| formula | system | method | remark | stable charge across the gap of amorphous In2O3 [e] |
|---|---|---|---|---|
| O-vacancy defect near the interface of an amorphous HfO₂ film on amorphous In₂O₃ | a-HfO₂ side, 5.4 Å from interface 1, site with 2 Hf nearest neighbors | HISS | one site in one model; shallow levels aren't counted; a nearby site is lower; a lower state of another sort isn't counted; a lower structure may be missing | 2 |